Computed values

WMo7 [R-3m] | DFT (r2SCAN) | CIE L*: 81 | CIELAB a*: 1 | yellowness (b*): -1 | colour coordinate C* (CIELAB): 1
NiAsSe [P2_13] | DFT (r2SCAN) | interband imaginary permittivity ε″ at 0.5 eV: 70 | interband imaginary permittivity ε″ at 0.75 eV: 22 | interband imaginary permittivity ε″ at 1 eV: 16 | interband imaginary permittivity ε″ at 1.25 eV: 23 | interband imaginary permittivity ε″ at 1.5 eV: 18 | interband imaginary permittivity ε″ at 2 eV: 18
YMg16Al12 [I-43m] | DFT (r2SCAN) | average Bader charge of Y: 1.37 e | average Bader charge of Mg: 1.36 e | average Bader charge of Al: -1.93 e
WFe22B6 [F-43m] | DFT (r2SCAN) | plasma energy: 2.77 eV | RMS Fermi velocity: 2.29 ×10⁵ m/s | bulk resistivity × electron mean free path: 19.8 ×10⁻¹⁶ Ω m² | current spin polarization: 78 %